crystal, symmetry, method, result
MgIn2Ga6, P6/mmm, r2SCAN, ⟨q_Bader⟩(Mg) 1.44 e; ⟨q_Bader⟩(In) 0.31 e; ⟨q_Bader⟩(Ga) -0.34 e
YRh2Sb, P21/m, r2SCAN, orbital-resolved DOS at EF for Y 4d (eV⁻¹ per Y atom) 0.33; orbital-resolved DOS at EF for Rh 4d (eV⁻¹ per Rh atom) 0.49; orbital-resolved DOS at EF for Sb 5s (eV⁻¹ per Sb atom) 0.026; orbital-resolved DOS at EF for Sb 5p (eV⁻¹ per Sb atom) 0.29
Sc2W2Si2C, C2/m, r2SCAN, Re εr at 633 nm wavelength 7.5; ε2 at 633 nm 19
Rb2Pb2O3, I213, r2SCAN, electric field gradient (EFG) Vzz at rubidium nuclei 1.82 ×10²¹ V/m²; EFG asymmetry parameter η at the Rb site 0.00; modulus of the rubidium nuclear quadrupole coupling e²Qq/h 5.89 MHz; highest ν_NQR(Rb) 2.94 MHz; electric field gradient (EFG) Vzz at lead nuclei -29.4 ×10²¹ V/m²; EFG asymmetry parameter η at the Pb site 0.00
CuMn5Se8, F-43m, r2SCAN, dNN(Cu–Se) 2.41 Å; dNN(Mn–Se) 2.47 Å
Na2Hf2ZrS6, C2/m, r2SCAN, reflectance at 450 nm 29 %; reflectance at 550 nm 15 %; reflectance at 633 nm 10 %; reflectance at 650 nm 9 %
C14H20O2S, P1, r2SCAN+rVV10, ⟨V_Bader⟩(C) 10.2 Å³; ⟨V_Bader⟩(H) 6.5 Å³; ⟨V_Bader⟩(O) 16.9 Å³; ⟨V_Bader⟩(S) 17.3 Å³
Ba2LaAu, P4mm, r2SCAN, volume-normalised absorption cross-section of a small spherical particle in water over 400–700 nm 38 μm²/μm³; volume-normalised absorption cross-section of a small spherical particle in water over 700–1350 nm 6.8 μm²/μm³
Sr2Ag, C2/m, r2SCAN, volume per atom 40.6 A^3/atom
FrHPO3F, P-1, r2SCAN, dNN(H–O) 1.02 Å; dNN(P–O) 1.48 Å; dNN(P–F) 1.59 Å; dNN(Fr–O) 3.11 Å
Ba3Sn2As4, P21/c, r2SCAN+rVV10 shifted to the HSE06 gap, calculated optical absorption onset relative to Eg 0.22 eV; energy at which direct absorption first reaches 10 per micrometre 1.79 eV; α_direct at λ = 589 nm 20 per μm; ideal solar cell efficiency for a 0.5 μm thick absorber with direct absorption only 26.3 %
C9H18N4O5, P21, r2SCAN+rVV10, dNN(H–O) 0.99 Å; dNN(H–N) 1.03 Å; dNN(C–H) 1.08 Å; dNN(C–O) 1.23 Å; dNN(C–N) 1.32 Å; shortest C–C distance 1.37 Å